compound, space group, functional, remark, energy relative to the composition-weighted average of CaTe and ZnTe in their P63/mmc forms [meV/atom]
CaZnTe2, P-31m, HSE06, doubtful: the cell and its end members may not have kept one structure, 80.08